DFT results

Calculations on YZn2Ge (P4/mmm) with MN12-SX yield a density of states within about 0.2 eV of the Fermi level of 0.259 states/eV per atom and a mean Fermi velocity of 10.53 10⁵ m/s.

With PBEsol, we obtain for intermetallic ZrNiCdAl (P-6m2) (remark: without LO-TO splitting) a highest zone-center phonon frequency of 315 cm⁻¹.

With r2SCAN, we obtain for Ga3AsBi2 (I-4m2) (at the lattice parameters of Ga3AsSb2) a mean distance to the nearest neighbour of 2.564 Å and a mean distance from the Bi site to its 4 nearest neighbours of 2.648 Å.

With r2SCAN, we obtain for magnesium hafnium oxide (MgHfO3) (R3c) an elastic constant C33 of 282.7 GPa, an elastic constant C44 of 106.6 GPa, a Poisson's ratio (Hill average) of 0.261, a longitudinal speed of sound in a polycrystal of 6.511 km/s, a transverse speed of sound in a polycrystal of 3.704 km/s and an elastic Debye temperature of 547.1 K.